Computed values

We ran DFT-PBE on Al8As2PN5 in C222 (dopants far apart) (remark: doubtful) and found that its E_int of the pair (< 0 for attraction) is 0.576 eV.
When GeSn3PO7 in Pmm2 (dopants far apart) is calculated with DFT (LDA) (remark: doubtful: it includes the strain energy of another functional's geometry), the E_int of the pair (< 0 for attraction) is 0.579 eV.